When the gas-phase dissociative electron attachment e⁻ + GeMe3(iPr) → GeMe2(iPr)⁻ + CH3 is calculated with CCSD(T)//ωB97X-D3(BJ) (remark: not checked against measurements), the 0 K thermochemical threshold energy is 2.11 eV.
We ran harmonic transition-state theory on r²SCAN+rVV10//rev-vdW-DF2 on the decomposition of surface-bound CH3CH(CH3)OH to surface-bound CH3CH(CH3)O and H on Mo(110) with 4.5 coadsorbed N(CH3)2 per nm² (1.12 nm² cell) (remark: the same calculation in rev-vdW-DF2 missed its lab check on clean surfaces' barriers; the layer rearranges into a higher form than its reference, and a lower one may exist; may be too fast, as any rise to the separated fragments isn't counted) and found that its log10 of the forward rate constant in s⁻¹ at 200 °C is 9.0, its log10 of the forward rate constant in s⁻¹ at 300 °C is 9.3 and its log10 of the forward rate constant in s⁻¹ at 400 °C is 9.5.
When substitutional Os on the Mo site in Mo3Si [Pm-3n] is calculated with RPBE on r²SCAN geometries (remark: not checked against measurements), the defect formation energy of dissolved Os, chemical potentials fixed by bulk Os and bulk Mo is 0.86 eV.
We ran r²SCAN+rVV10 on Ge(100) 2×1 with each dimer OH-capped on one atom and H-capped on the other, the OH-capped atoms all on the same side of the row, and 1.6 Cl per nm² substituted for OH (1.28 nm² cell) (remark: from a provisional projection) and found that its ⟨ICOHP⟩ of Cl–Ge bonds, added Cl bound to 1 Ge is -6.04 eV and its mean chlorine–germanium bond order (ICOBI) for added chlorine bound to 1 Ge is 0.85.
When V_{N}-mediated S_{N} diffusion in c-BN (path: the lowest for long-range travel, charge +2) is calculated with r²SCAN (remark: the pair may not be bound; not checked against measurements), the migration barrier Em is 7.29 eV, the volume of migration, defined as +∂Em/∂p is 3.5 Å^3, the biaxial strain sensitivity of the activation energy for migration, (001) plane, tension positive, signed minimum over orientations is -366 meV/%, the strain derivative of the migration barrier for biaxial strain in the (001) plane (tensile positive), maximum over orientations is 237 meV/%, the minimum strain derivative of the migration barrier over orientations, uniaxial stress along [110] (tensile strain positive) is -249 meV/% and the max. dE_m/dε over orientations (uniaxial stress ∥ [110], tensile ε > 0) is 173 meV/%.
When SiGe (F-43m) with Zn replacing 1.56% of the Si atoms (3.7×10²⁰ cm⁻³) (ordered alloy, periodic array of neutral dopants, at the undoped r2SCAN lattice, no spin-orbit coupling) is calculated with r²SCAN (remark: not checked against measurements), the shift of the valence band maximum on doping, referenced to the host atomic cores is 0.188 eV, the spectral weight retained by the valence band edge is 77 %, the zinc character of the valence band edge is 5.6 %, the doping-induced conduction band edge shift (aligned at the host cores) is 0.042 eV, the retained spectral weight at the conduction band minimum (CBM) is 99 % and the Zn-projected weight of the conduction-band edge is 0.3 %.
We ran r²SCAN+rVV10 on a short-circuited Mo(110)/Hf0.5Zr0.5O2(001)/Mo(110) capacitor with a polar Pca2_1 film (8 cation planes thick, ordered alloy, at -1% biaxial strain, bcc Mo strained to fit the film, abrupt single-domain model, polarization counted from cubic fluorite) (remark: this method missed its lab check; includes any change in the interface's bonding) and found that its n-type SBH difference between polarization states (away from minus toward the electrode) is -0.17 eV and its effective screening length λ is -0.013 Å.
When the O-Hf pair (O_{i}–Hf_{La}) in A-type La2O3 (charge -1, C3 but nearly C3v symmetry, local vibrational mode: the 2nd highest of 4, mostly of atoms other than the defect's O) is calculated with PBEsol at r²SCAN's lattice (remark: its lab check passed, but had no case like this; the structure may be metastable in r2SCAN), the mode frequency (harmonic) is 609 cm-1.
We ran r²SCAN on r²SCAN+rVV10 geometries on an O atom (bonded to H and Si, and to Ru of the surface; donating an H bond to O) of intact adsorbed SiMe3(OH) on Ru(0001), with a quarter layer of O in hcp hollows (2×2) (coverage 0.99 per nm²) and found that its atoms-in-molecules (AIM) charge on O in the ground state is -1.43 e, its net Bader charge of the core-ionized oxygen atom, core-hole charge included is -0.93 e and its screening electrons gained by the adsorbate with the core hole (Bader count, which overstates charge transfer) is 0.29.
When the Y-Ti pair (Y_{Hf}–Ti_{Hf}) in ordered Hf0.5Zr0.5O2 [Pc] (polar orthorhombic phase, Hf and Zr in alternate (001) planes, charge 0, spin 1/2, about C1 symmetry, nucleus: Zr with 7 O at 2.03 to 2.25 Å, 3.18 Å from the atom with the most spin) is calculated with HSE (remark: hardly checked against measurements for such a metal; a lower, rearranged state exists; the isotropic part is numerically unsure by about 3 MHz; the isotropic part lacks core polarization), the smallest-magnitude principal value of the ⁹¹Zr hyperfine tensor is 2.48 MHz, the A(⁹¹Zr) principal value (middle in magnitude) is 3.26 MHz and the A(⁹¹Zr) principal value (largest in magnitude) is 3.54 MHz.
We ran HSE on Ag on Zn's site next to a vacancy of O in wurtzite ZnO [P63mc] (net spin 0 μB at charge +1 and 1 μB at charge 0) (remark: one charge is never the lowest (negative U); such barriers missed their lab check, and real ones can be far lower) and found that its classical activation energy for hole capture at charge 0, from the CC diagram is 0.20 eV.
We ran r²SCAN+rVV10 on single-layer CuBiP2S6 with the CuInP2S6 structure (relaxed from a polar start, dipole pointing up) (remark: not checked against measurements) and found that its thickness t between the top and bottom planes of atoms is 3.45 Å, its OOP 2D polarization (positive when pointing up) is 2.49 pC/m and its electrostatic potential step ΔV (upper minus lower vacuum) is 0.281 V.
When an O atom (bonded to 2 Ga and 1 Zn; 3.33 Å from the defect) at interstitial H (charge +1; as a hydroxyl; nearest metals Ga at 2.3 Å, Ga at 2.6 Å, Ga at 2.7 Å, Ga at 3.1 Å and Ga at 3.3 Å) in amorphous gallium zinc oxide with an atomic Ga:Zn ratio of 2:1 is calculated with LAK on r²SCAN geometries (remark: such values missed their lab check; a learned potential made the glass; includes a lasting rearrangement of the glass), the ¹⁷O C_Q is 5.58 MHz.
We ran DD-PBE0 on N on O's site in amorphous In-Ga oxide (In:Ga = 1:5) (at an O site originally bonded to Ga at 1.86 Å, Ga at 1.89 Å, In at 2.08 Å) (remark: a learned potential made the glass; not checked against measurements, and a related check on crystals missed; one site in one model; includes a lasting rearrangement of the glass) and found that its transition level (+1/-1) below Ec is 2.17 eV and its transition level (+1/-1) above Ev is 2.26 eV.
We ran rev-vdW-DF2 on the δ-Ni2Si(100) slab in which one Si atom 0.6 Å below the Ni-terminated surface is replaced by H (axes b < a < c, H sits at the side of the vacancy, whose formation is included) and found that its height h of H above the top atoms of the bare surface is 0.11 Å, its H displacement from the ideal lattice site is 1.46 Å, its shortest d(H–Ni) is 1.70 Å, its Bader charge on H is -0.24 e and its Δr_max (host atoms) is 0.17 Å.
When the band of the antisymmetric Sn-N stretch of N bonded to two C and Sn (mixed with the skeletal bend at N bonded to two C and Sn; 2 modes per cell) at the reacting site after the step O-SiMe3* + Sn(NMe2)4 → O-Sn(NMe2)3* + SiMe3(NMe2) (earlier: SiMe3(NMe2) binds at O-H and loses NMe2 as HNMe2) on OH-terminated α-cristobalite SiO2(101) with 4.9 single Si-OH groups per nm² (1.6 nm² cell) is calculated with GGA-PBEsol (remark: not checked against measurements; the product may have lower forms; rough, from few k-points), the infrared intensity per cell, sum of the two in-plane polarizations is 83 km/mol.
When the aqueous oxidation of the Si-H bond of Si(OH)-H on an edge of a ten-atom cage cut from silicon and capped with H, as on a (100) face (a cluster model of silicon) by ClO⁻ (3 further explicit waters, etchant at 1 mol/L, multistep oxidation) is calculated with LC-ωPBE-D3(BJ)/SMD//B3LYP-D4 (remark: this method missed its lab check; only the oxidant's O transfer was searched, and its Cl transfer may be much faster), the Gibbs free energy barrier at 25 °C (largest rise from the reactants or any preceding minimum) is 91.9 kJ mol⁻¹ and the common logarithm of the transition-state theory (TST) rate per bond per second in 1 molar etchant at 25 °C is -3.3.
We ran LAK on r²SCAN geometries on an O atom (bonded to 2 Ga and 1 Zn; 3.16 Å from the defect) at interstitial H (charge -1; as H on metal; nearest metals Zn at 1.6 Å, Ga at 1.8 Å, Ga at 2.4 Å, Ga at 2.8 Å and Ga at 2.9 Å) in amorphous InGaZnO_x (In/Ga/Zn molar ratio 1/4/1) (remark: such values missed their lab check; a learned potential made the glass; usually not the lowest form at this charge; includes a lasting rearrangement of the glass) and found that its ¹⁷O C_Q is 4.56 MHz.
When an extra Ir atom in amorphous CaMgSi2O6 (charge +1, mean over cells) is calculated with DD-PBE0 on r²SCAN geometries (remark: not checked against measurements; a learned potential made the glass), the energy barrier to migrate 10 Å from the most stable site is 3.21 eV.
We ran RPBE on Cu diffusion along the coincidence interface of Ru(0001) with Si-terminated 3C-SiC(111) (matched at 4:3 surface cells, rotated by 30°, SiC strained by 1.4% and 1.4%) (remark: the same calculation in r2SCAN missed its lab check; an idealized interface; metastable, as the host can rebuild around the defect) and found that its excess energy of interstitial or interstitialcy Cu over the most favorable Cu state there is 2.72 eV.
We ran TASK on N on O's site near the interface of amorphous Al2O3 on amorphous InGaZnO4 (2.7 Å into the amorphous InGaZnO4 from interface 2, at a site bonded to 1 Ga + 2 In + 1 Zn) (remark: one site in one model; shallow levels aren't counted; the defect moves or rebonds away from this site; includes a wider rearrangement of the stack; a more oxidized form may be more stable) and found that its lowest-formation-energy charge state with the Fermi level at the valence band edge of amorphous InGaZnO4 is 5 e and its defect charge state with the Fermi level at the conduction band edge of amorphous InGaZnO4 is -1 e.
We ran LAK on r²SCAN geometries on an O atom (bonded to 3 In and 1 Ga; 2.80 Å from the defect) at an O vacancy with one H 3.3 Å away (charge -1; as H on metal; the missing O was bonded to 2 Ga and 1 Zn; the metals nearest to the vacant site are Ga at 1.6 Å, In at 2.0 Å, Ga at 2.2 Å, Zn at 3.3 Å and In at 3.7 Å) in amorphous InGaZnO_x (In/Ga/Zn molar ratio 10/1/1) (remark: such values missed their lab check; a learned potential made the glass; it may ionize in a larger cell; metals trap two of the electrons, and in HSE06 such forms are almost never as stable as charge +1; includes a lasting rearrangement of the glass) and found that its ¹⁷O C_Q is -2.67 MHz.
We ran rev-vdW-DF2 on the elementary step SiHCl3* → SiCl3* + H* on the Si termination of NbSi2(10-12) at 16.3 nm⁻² F precoverage (1.53 nm² cell) (remark: this method missed its lab check on clean surfaces' barriers; the layer has a lower arrangement that the search missed; the barrier may be too high, as the path starts above the reactants' lowest state; the surface itself rearranges; the layer rearranges into a higher form than its reference, and a lower one may exist; may include a further rebuilding of the surface) and found that its apparent activation energy relative to the gas-phase reactant is 3.14 eV.
We ran r²SCAN+rVV10 on wurtzite AlN alloyed with Ca and Sn at 25% and 25% of the cation sites, respectively (stress-free, one quasi-random Al24Ca12Sn12N48 cell) and found that its mean in-plane Born effective charge of Al (plane normal to c) is 2.60 e, its mean c-axis Born effective charge of Al is 2.70 e, its mean in-plane Born effective charge of Ca (plane normal to c) is 2.13 e, its mean c-axis Born effective charge of Ca is 2.20 e, its mean in-plane Born effective charge of Sn (plane normal to c) is 3.24 e and its mean c-axis Born effective charge of Sn is 3.40 e.